DFT results

Task: estimate the HSE06 result for a Cl–vacancy defect pair (Cl_O–V_O) in m-zirconium oxide (charge 0, spin 1/2, on the O site with 3 Zr at a mean 2.09 Å and the O site with 3 Zr at a mean 2.09 Å, about C1 symmetry, nucleus: Zr with 6 O at 2.03 to 2.32 Å, 4.01 Å from the atom with the most spin) (remark: not checked against measurements; the sign means little, as η is near 1).
Answer: quadrupolar coupling constant of ⁹¹Zr -39.1 MHz and asymmetry of the EFG tensor 0.99

Task: estimate the HSE06 result for Mn on Hf's site in HfZrO4 (space group Pc) (polar orthorhombic phase, Hf and Zr in alternate (001) planes, charge +1, spin 2, about C1 symmetry, nucleus: Zr with 7 O at 2.02 to 2.33 Å, 3.28 Å from the atom with the most spin) (remark: not checked against measurements; a state with opposed spins is lower; the ground state is unsure; the sign means little, as η is near 1).
Answer: quadrupolar coupling constant of ⁹¹Zr 26.1 MHz and asymmetry of the EFG tensor 0.91